At the DFT (PBEsol) level, Ra2ZrTiO6 (Fm-3m) (remark: doubtful: the cell and its end members may not have kept one structure) shows a mixing enthalpy with respect to Pm-3m RaTiO<sub>3</sub> and Pm-3m RaZrO<sub>3</sub> of -5.077 meV per atom.